DFT results

1. NaTlCeS$_{3}$ in P2$_{1}$/m: r2SCAN+rVV10 hole mass (along a) 0.98 m_e, hole mass (along b) 2.2 m_e, hole mass (normal to the ab plane) 23 m_e
2. Sc$_{6}$Ge$_{2}$SbSe$_{3}$ in C2/m: r²SCAN elastic constant (C11) 163 GPa, elastic constant (C12) 34.8 GPa, elastic constant (C13) 34.8 GPa, elastic constant (C22) 142 GPa, elastic constant (C23) 59.1 GPa, elastic constant (C33) 141 GPa
3. CoNiSi in Pnma: r²SCAN states at the Fermi level per eV per atom of its element (Co 3d) 0.89, states at the Fermi level per eV per atom of its element (Ni 3d) 0.41, states at the Fermi level per eV per atom of its element (Si 3p) 0.17
4. VTeSe in C2/m: r2SCAN+rVV10 field gradient Vzz (V) 3.79 ×10²¹ V/m², field gradient's asymmetry (V) 0.70, quadrupole coupling size (V) 4.77 MHz, highest NQR line (V) 0.968 MHz, field gradient Vzz (Te) 34.4 ×10²¹ V/m², field gradient's asymmetry (Te) 0.32
5. Rb$_{2}$HgCl$_{2}$F$_{2}$ in I4/mmm: r2SCAN+rVV10 nearest neighbours (Hg–F) 2.35 Å, nearest neighbours (Hg–Cl) 2.52 Å, nearest neighbours (Rb–F) 3.00 Å
6. Sr$_{3}$CrN$_{3}$ in P6$_{3}$/m: r²SCAN elastic constant (C11) 83.8 GPa, elastic constant (C12) 17.8 GPa, elastic constant (C13) 42.9 GPa, elastic constant (C33) 130 GPa, elastic constant (C44) 35.6 GPa
7. Cs$_{3}$CdCl$_{5}$ in I4/mcm: r2SCAN+rVV10 shear modulus 8.5 GPa, Young's modulus 21.6 GPa, Poisson ratio 0.27, density 3.69 g/cm³, hydrostatic bulk modulus 15.6 GPa, universal anisotropy index 0.59
8. Bi$_{3}$SiS$_{6}$ in Cmc2$_{1}$: r2SCAN+rVV10 plasma frequency 1.64 eV, rms Fermi velocity 2.34 ×10⁵ m/s, resistivity times mean free path 46.7 ×10⁻¹⁶ Ω m², lowest plasma frequency 1.48 eV, highest plasma frequency 1.73 eV, resistivity times mean free path along best axis 40.6 ×10⁻¹⁶ Ω m²